Calculations on silver replacing indium (AgIn) in cubic indium(III) phosphide [No. 216] (net spin 1 μB at charge -1 and 0 μB at charge -2) with HISS (remark: this method missed its lab check) yield a transition level above valence band (-1/-2) of 0.76 eV and a transition level below conduction band (-1/-2) of 0.97 eV.
With harmonic transition-state theory on rev-vdW-DF2, we obtain for the reaction Sc(acac)3* → Sc(CH3C(O)CHC(CH2)O)(acac)2* + H* on Al/Sc-terminated Al3Sc(111) precovered with 10.3 Sc per nm² (2.03 nm² cell, acac: acetylacetonate) (remark: this method missed its lab check on clean surfaces' barriers; the surface itself rearranges; may be too fast, as any rise to the separated fragments isn't counted) a log10 of the reaction probability per collision from the gas (300 °C) of 0.0.
Calculations on gaseous V(O)Et3⁻ (doublet, anion of: triethyloxovanadium) with ωB97X-D3(BJ) yield a zero-point energy of 5.269 eV.
With r2SCAN+rVV10//rev-vdW-DF2, we obtain for the surface reaction SiHCl₃_ad → SiCl₃_ad + H_ad on Si-terminated WSi₂(112) (tetragonal phase) in the presence of 14.5 coadsorbed F per nm² (1.24 nm² cell) (remark: the same calculation in rev-vdW-DF2 missed its lab check on clean surfaces' barriers; the layer has a lower arrangement that the search missed; the surface itself rearranges; counts from the reactant's rearranged layer; may include a further rebuilding of the surface; the barrier may be too low, as DFT didn't follow the whole path) an energy of the transition state relative to the gas-phase reactant of 1.25 eV.
With DFT-PBEsol, we obtain for a single Hf adatom at a close-packed step of V(110) (remark: the same calculation in r2SCAN+rVV10 missed its lab check on metal adatoms) an adsorption energy at the step's foot, from the free atom (negative if bound) of -7.302 eV.
With r2SCAN-D4/SMD//B3LYP-D4 with no outer waters and a literature proton hydration energy, we obtain for the aqueous equilibrium [Fe(C10H13N2O8)(H2O)] ⇌ [Fe(C10H12N2O8)(H2O)]⁻ + H⁺ (ligand, in any protonation state: ethylenediaminetetraacetate) (remark: the same calculation in ωB97M-V/SMD missed its lab check; the method's mean absolute error on like measurements is 4.0 log units) a pKa at 25 °C of -2.9.
With HSE06 on r2SCAN geometries, we obtain for an O atom (bonded to 3 In and 1 Zn; 2.17 Å from the defect) at an O vacancy holding two H (charge +2; as one H on metal and a hydroxyl; the missing O was bonded to 3 In; nearest metals In at 2.0 Å, In at 2.1 Å, In at 2.3 Å, Zn at 3.4 Å and In at 3.6 Å) in amorphous ternary oxide containing indium and zinc in a mole ratio of 5 to 1 (remark: such values missed their lab check; a learned potential made the glass) a quadrupole coupling C_Q of ¹⁷O of 2.21 MHz.
With r2SCAN+rVV10, we obtain for an unsupported (100) nanosheet of 8 cation layers taken from cubic rock-salt ZnO (Fm-3m) (2×2 cell, with 2 HF taken up on each face per 36 Å² cell) (remark: not checked against measurements) a surface stress along the cell's 6.02 Å edge (positive if tensile) of 0.81 N/m, a surface stress perpendicular to the cell's 6.02 Å edge (positive if tensile) of 0.80 N/m and a magnitude of the shear surface stress along the cell's 6.02 Å edge of 0.00 N/m.
Calculations on Ru(acac)3 adsorbed on Ru(10-15) precovered with 5.9 NH per nm² (1.69 nm² cell, acac: acetylacetonate) with rev-vdW-DF2 (remark: the layer rearranges into a higher form than its reference, and a lower one may exist; the search may have missed a lower arrangement of the layer) yield a shortest bond from adsorbate Ru to surface Ru of 2.57 Å, a shortest bond from adsorbate O to surface Ru of 2.08 Å, a shortest bond from adsorbate C to surface Ru of 2.11 Å, a longest C-C bond length within the adsorbate of 1.51 Å, a longest Ru-O bond length within the adsorbate of 2.11 Å and a longest C-O bond length within the adsorbate of 1.37 Å.
With r2SCAN + transition-state theory with a kT/h prefactor, we obtain for an oxygen vacancy close to the interface between amorphous Al₂O₃ and (2̄01) β-Ga₂O₃ (1.4 Å into the amorphous Al2O3 from interface 1, total charge +2, reaction: H in the O vacancy + H on a nearby anion → the vacancy + H2) (remark: one path at one site in one model; not checked against measurements) a log10 of the zero-point-corrected forward rate per second (at 125 °C) of -0.3, a log10 of the zero-point-corrected forward rate per second (at 400 °C) of 5.3, a log10 of the zero-point-corrected reverse rate per second (at 125 °C) of 5.8 and a log10 of the zero-point-corrected reverse rate per second (at 400 °C) of 8.9.
With LAK on r2SCAN geometries, we obtain for the 48 In atoms in amorphous ternary oxide containing indium and zinc in a mole ratio of 2 to 1 (defect-free, quenched sample 7) (remark: such values missed their lab check, which had only other elements; a learned potential made the glass) a mean size of the quadrupole coupling C_Q of ¹¹⁵In (over all) of 190 MHz, a mean size of the quadrupole coupling C_Q of ¹¹⁵In (over the 4 bonded to 4 O) of 220 MHz, a mean size of the quadrupole coupling C_Q of ¹¹⁵In (over the 21 bonded to 5 O) of 182 MHz and a mean size of the quadrupole coupling C_Q of ¹¹⁵In (over the 23 bonded to 6 O) of 192 MHz.
With LAK on r2SCAN geometries, we obtain for an O atom (bonded to 3 Ga and 1 Zn; 3.76 Å from the defect) at interstitial H (charge -1; as H on metal; nearest metals Zn at 1.8 Å, In at 1.9 Å, Ga at 2.9 Å, Zn at 2.9 Å and In at 3.1 Å) in a-In–Ga–Zn–O with cation ratio In:Ga:Zn = 1:4:1 (remark: such values missed their lab check; a learned potential made the glass; usually not the lowest form at this charge) a quadrupole coupling C_Q of ¹⁷O of 2.26 MHz.